tetragonal germanium disulphide (space group P4_2/nmc, no. 137) was studied in r²SCAN+rVV10, where its one-dimensional r.m.s. amplitude of vibration of germanium atoms at 0 K equals 0.043 Å and its one-dimensional r.m.s. amplitude of vibration of sulfur atoms at 0 K equals 0.054 Å.
Within DFT-r2SCAN, L10 MnPd is found to have a one-dimensional r.m.s. amplitude of vibration of manganese atoms at 0 K of 0.043 Å and a one-dimensional r.m.s. amplitude of vibration of palladium atoms at 0 K of 0.035 Å.
Within DFT-r2SCAN, tetragonal strontium disulfide (space group I4/mcm, no. 140) is found to have a one-dimensional r.m.s. amplitude of vibration of strontium atoms at 0 K of 0.043 Å and a one-dimensional r.m.s. amplitude of vibration of sulfur atoms at 0 K of 0.055 Å.
cubic rubidium chloroplatinate (space group Fm-3m, no. 225) was studied in r²SCAN+rVV10, where its one-dimensional r.m.s. amplitude of vibration of rubidium atoms at 0 K equals 0.056 Å, its one-dimensional r.m.s. amplitude of vibration of platinum atoms at 0 K equals 0.034 Å and its one-dimensional r.m.s. amplitude of vibration of chlorine atoms at 0 K equals 0.061 Å.
Within r²SCAN+U, tetragonal Ba2GaMoO6 (space group I4/mmm, no. 139) is found to have a one-dimensional r.m.s. amplitude of vibration of barium atoms at 0 K of 0.033 Å, a one-dimensional r.m.s. amplitude of vibration of gallium atoms at 0 K of 0.037 Å, a one-dimensional r.m.s. amplitude of vibration of molybdenum atoms at 0 K of 0.030 Å and a one-dimensional r.m.s. amplitude of vibration of oxygen atoms at 0 K of 0.057 Å.
Within r²SCAN+U, MnCr2O4 (space group Fd-3m) is found to have a one-dimensional r.m.s. amplitude of vibration of manganese atoms at 0 K of 0.041 Å, a one-dimensional r.m.s. amplitude of vibration of chromium atoms at 0 K of 0.035 Å and a one-dimensional r.m.s. amplitude of vibration of oxygen atoms at 0 K of 0.051 Å.
Within DFT-r2SCAN, Zn2GeSiAs4 (space group I-42m) is found to have a one-dimensional r.m.s. amplitude of vibration of zinc atoms at 0 K of 0.046 Å, a one-dimensional r.m.s. amplitude of vibration of germanium atoms at 0 K of 0.041 Å, a one-dimensional r.m.s. amplitude of vibration of silicon atoms at 0 K of 0.049 Å and a one-dimensional r.m.s. amplitude of vibration of arsenic atoms at 0 K of 0.040 Å.
tetragonal Ba3SiS5 (space group I4/mcm, no. 140) was studied in r²SCAN+rVV10, where its one-dimensional r.m.s. amplitude of vibration of barium atoms at 0 K equals 0.041 Å, its one-dimensional r.m.s. amplitude of vibration of silicon atoms at 0 K equals 0.048 Å and its one-dimensional r.m.s. amplitude of vibration of sulfur atoms at 0 K equals 0.059 Å.
trigonal PbAs2O6 (space group P-31m, no. 162) was studied in DFT-r2SCAN, where its one-dimensional r.m.s. amplitude of vibration of lead atoms at 0 K equals 0.036 Å, its one-dimensional r.m.s. amplitude of vibration of arsenic atoms at 0 K equals 0.033 Å and its one-dimensional r.m.s. amplitude of vibration of oxygen atoms at 0 K equals 0.053 Å.
Within r²SCAN+U, monoclinic Sr2CoRuO6 (space group C2/m, no. 12) is found to have a one-dimensional r.m.s. amplitude of vibration of strontium atoms at 0 K of 0.041 Å, a one-dimensional r.m.s. amplitude of vibration of cobalt atoms at 0 K of 0.038 Å, a one-dimensional r.m.s. amplitude of vibration of ruthenium atoms at 0 K of 0.029 Å and a one-dimensional r.m.s. amplitude of vibration of oxygen atoms at 0 K of 0.059 Å.
Within r²SCAN+rVV10, tetragonal V3Te2 (space group I4/mmm, no. 139) is found to have a one-dimensional r.m.s. amplitude of vibration of vanadium atoms at 0 K of 0.045 Å and a one-dimensional r.m.s. amplitude of vibration of tellurium atoms at 0 K of 0.038 Å.
Within r²SCAN+rVV10, Ca3BiN (space group P63/mmc) is found to have a one-dimensional r.m.s. amplitude of vibration of calcium atoms at 0 K of 0.052 Å, a one-dimensional r.m.s. amplitude of vibration of bismuth atoms at 0 K of 0.038 Å and a one-dimensional r.m.s. amplitude of vibration of nitrogen atoms at 0 K of 0.059 Å.
rhombohedral Ca3CoScO6 (space group R-3c, no. 167) was studied in r²SCAN+U, where its one-dimensional r.m.s. amplitude of vibration of calcium atoms at 0 K equals 0.045 Å, its one-dimensional r.m.s. amplitude of vibration of cobalt atoms at 0 K equals 0.033 Å, its one-dimensional r.m.s. amplitude of vibration of scandium atoms at 0 K equals 0.038 Å and its one-dimensional r.m.s. amplitude of vibration of oxygen atoms at 0 K equals 0.054 Å.
orthorhombic BaAl2Te2Se2 (space group Cccm, no. 66) was studied in r²SCAN+rVV10, where its one-dimensional r.m.s. amplitude of vibration of barium atoms at 0 K equals 0.045 Å, its one-dimensional r.m.s. amplitude of vibration of aluminum atoms at 0 K equals 0.054 Å, its one-dimensional r.m.s. amplitude of vibration of tellurium atoms at 0 K equals 0.042 Å and its one-dimensional r.m.s. amplitude of vibration of selenium atoms at 0 K equals 0.048 Å.
Zr2RuPdBi2 (space group I-42d) was studied in DFT-r2SCAN, where its one-dimensional r.m.s. amplitude of vibration of zirconium atoms at 0 K equals 0.036 Å, its one-dimensional r.m.s. amplitude of vibration of ruthenium atoms at 0 K equals 0.034 Å, its one-dimensional r.m.s. amplitude of vibration of palladium atoms at 0 K equals 0.035 Å and its one-dimensional r.m.s. amplitude of vibration of bismuth atoms at 0 K equals 0.030 Å.
Within DFT-r2SCAN, orthorhombic chromium disilicide (space group Fddd, no. 70) is found to have a one-dimensional r.m.s. amplitude of vibration of chromium atoms at 0 K of 0.034 Å and a one-dimensional r.m.s. amplitude of vibration of silicon atoms at 0 K of 0.044 Å.
Within r²SCAN+rVV10, Sc2GeTe4 (space group C2/m) is found to have a one-dimensional r.m.s. amplitude of vibration of scandium atoms at 0 K of 0.051 Å, a one-dimensional r.m.s. amplitude of vibration of germanium atoms at 0 K of 0.055 Å and a one-dimensional r.m.s. amplitude of vibration of tellurium atoms at 0 K of 0.040 Å.
Ag6TaVS8 (space group P-4m2) was studied in r²SCAN+rVV10, where its one-dimensional r.m.s. amplitude of vibration of silver atoms at 0 K equals 0.055 Å, its one-dimensional r.m.s. amplitude of vibration of tantalum atoms at 0 K equals 0.034 Å, its one-dimensional r.m.s. amplitude of vibration of vanadium atoms at 0 K equals 0.043 Å and its one-dimensional r.m.s. amplitude of vibration of sulfur atoms at 0 K equals 0.055 Å.
Within DFT-r2SCAN, BaGe (space group Cmcm) is found to have a one-dimensional r.m.s. amplitude of vibration of barium atoms at 0 K of 0.041 Å and a one-dimensional r.m.s. amplitude of vibration of germanium atoms at 0 K of 0.047 Å.
tetragonal Mg14NiVO16 (space group P4/mmm, no. 123) was studied in r²SCAN+U, where its one-dimensional r.m.s. amplitude of vibration of magnesium atoms at 0 K equals 0.047 Å, its one-dimensional r.m.s. amplitude of vibration of nickel atoms at 0 K equals 0.037 Å, its one-dimensional r.m.s. amplitude of vibration of vanadium atoms at 0 K equals 0.036 Å and its one-dimensional r.m.s. amplitude of vibration of oxygen atoms at 0 K equals 0.051 Å.
Within DFT-r2SCAN, HoVO4 (space group I41/amd) is found to have a one-dimensional r.m.s. amplitude of vibration of holmium atoms at 0 K of 0.030 Å, a one-dimensional r.m.s. amplitude of vibration of vanadium atoms at 0 K of 0.036 Å and a one-dimensional r.m.s. amplitude of vibration of oxygen atoms at 0 K of 0.060 Å.
Within r²SCAN+rVV10, MnSnTe2 (space group R-3m) is found to have a one-dimensional r.m.s. amplitude of vibration of manganese atoms at 0 K of 0.054 Å, a one-dimensional r.m.s. amplitude of vibration of tin atoms at 0 K of 0.045 Å and a one-dimensional r.m.s. amplitude of vibration of tellurium atoms at 0 K of 0.041 Å.
Within DFT-r2SCAN, rhombohedral Sr3AgBiO6 (space group R-3c, no. 167) is found to have a one-dimensional r.m.s. amplitude of vibration of silver atoms at 0 K of 0.051 Å, a one-dimensional r.m.s. amplitude of vibration of strontium atoms at 0 K of 0.041 Å, a one-dimensional r.m.s. amplitude of vibration of bismuth atoms at 0 K of 0.027 Å and a one-dimensional r.m.s. amplitude of vibration of oxygen atoms at 0 K of 0.063 Å.
α-dibarium diphosphate was studied in DFT-r2SCAN, where its one-dimensional r.m.s. amplitude of vibration of barium atoms at 0 K equals 0.037 Å, its one-dimensional r.m.s. amplitude of vibration of phosphorus atoms at 0 K equals 0.043 Å and its one-dimensional r.m.s. amplitude of vibration of oxygen atoms at 0 K equals 0.063 Å.